Simulation summary

With harmonic transition-state theory on rev-vdW-DF2, we obtain for the reaction HF* + O* → OH* + F* on Mo(110) (remark: this method missed its lab check on barriers) a log10 of the forward rate coefficient in s⁻¹ per surface site at 200 °C, for unit coverages of the reactants of 12.4, a log10 of the forward rate coefficient in s⁻¹ per surface site at 300 °C, for unit coverages of the reactants of 12.2, a log10 of the forward rate coefficient in s⁻¹ per surface site at 400 °C, for unit coverages of the reactants of 12.1 and a base-10 logarithm of the per-site reverse rate constant in s⁻¹ at 300 °C and unit coverages of 9.0. With harmonic transition-state theory on RPBE//rev-vdW-DF2, we obtain for the reaction SiF3CH3* → SiF2CH3* + F* on Ir(111) (remark: the reactant is unbound in this method, so this means little) a log10 of the forward rate coefficient in s⁻¹ at 200 °C of -4.0, a log10 of the forward rate coefficient in s⁻¹ at 300 °C of -1.2 and a log10 of the forward rate coefficient in s⁻¹ at 400 °C of 0.8. Calculations on *BH$_3$ + *F → *BH$_2$ + *HF on Ru(0001) with harmonic transition-state theory on RPBE//rev-vdW-DF2 yield a log10 of the forward rate coefficient in s⁻¹ per surface site at 200 °C, for unit coverages of the reactants of 2.9, a log10 of the forward rate coefficient in s⁻¹ per surface site at 300 °C, for unit coverages of the reactants of 4.7, a log10 of the forward rate coefficient in s⁻¹ per surface site at 400 °C, for unit coverages of the reactants of 6.0 and a base-10 logarithm of the per-site reverse rate constant in s⁻¹ at 300 °C and unit coverages of 9.3. Calculations on the reaction Rh(hfac)* → Rh* + hfac* on Rh(211) (hfac: hexafluoroacetylacetonate) with harmonic transition-state theory on optB88-vdW//rev-vdW-DF2 (remark: the same calculation in rev-vdW-DF2 missed its lab check on barriers; the barrier may be too low, as DFT didn't follow the whole path; the saddle is mainly another motion than the bond's breaking) yield a log10 of the forward rate coefficient in s⁻¹ at 200 °C of 5.9, a log10 of the forward rate coefficient in s⁻¹ at 300 °C of 7.2, a log10 of the forward rate coefficient in s⁻¹ at 400 °C of 8.1 and a base-10 logarithm of the per-site reverse rate constant in s⁻¹ at 300 °C and unit coverages of 7.9.